DFT results

formula & space group & functional & mean ε2 over 800–2500 nm (interband only, no Drude term) \\
\hline
Pd₂Au₃In & Fddd & DFT-r2SCAN & 17 \\
CoPtGe₄ & R3̄m & DFT-r2SCAN & 37 \\
NiRu2Ga3 & Cmmm & DFT-r2SCAN & 21 \\
Nb₃B₂As & P6₃/mmc & DFT-r2SCAN & 37 \\
Ti₃TaSn₂C₂ & P3m1 & DFT-r2SCAN & 31 \\
Zr₅Zn₃ & P4/mmm & DFT-r2SCAN & 33 \\
CaScCu2Si2 & P-3m1 & DFT-r2SCAN & 13 \\
Y₂CuGa₂Ge & P6̄m2 & DFT-r2SCAN & 24 \\